Calculated properties

HISS gives CsRhS2 (R-3m) a me* of 0.39 m0.
DFT (PBEsol) gives AlGaTe3 (Imm2, #44) (1/1 SL) a me* of 0.31 m0.
DFT (r2SCAN) predicts that ScInN2 (P-421m) (2 + 2 superlattice) has a me* of 0.39 m0.
DFT (PBEsol) predicts that BiSbO4 (bismuth antimonate) (I4_1/a, #88) has a me* of 0.75 m0.
DFT-LDA gives GaNbO4 (P2/c) a me* of 1.04 m0.
DFT (r2SCAN) gives ordered Ag2SiTe0.5S0.5Se2 (Cm, #8) (1/1 SL) a me* of 0.19 m0.
mBJ predicts that CsAgCdSe2 (I-4m2, #119) has a me* of 0.28 m0.
DFT (r2SCAN) gives CsScCdS3 (Cmcm, #63) a me* of 1.49 m0.
MGGAC gives HfFeZn4 (F-43m, #216) a me* of 2.02 m0.
DFT-LDA gives Na2SiO3 (sodium metasilicate) (Cmc2_1, #36) a me* of 0.47 m0.
DFT (r2SCAN) gives ScSbIn2O6 (R3, #146) (1/1 SL) a me* of 2.67 m0.
DFT (r2SCAN) predicts that RuPS (P2_1/c, #14) has a me* of 1.10 m0.
DFT (r2SCAN) gives ordered ZnSe0.5S0.5 (P-4m2, #115) (2/2 SL) a me* of 0.16 m0.
DFT (r2SCAN) gives RbHSO3 (P-1, #2) a me* of 1.41 m0.
HSE06+D3 gives PNBr2 (Cmc2_1, #36) a me* of 1.22 m0.
DFT-LDA predicts that LiLa2AuO2TeS (Pm, #6) (2/2 SL) has a me* of 0.34 m0.